formula	theory	Reuss bulk modulus at 300 K by a learned potential [GPa]
tetragonal thallium indium diselenide	a learned potential, Reuss's bound at 300 K, on a structure that the potential relaxed and DFT didn't	29.6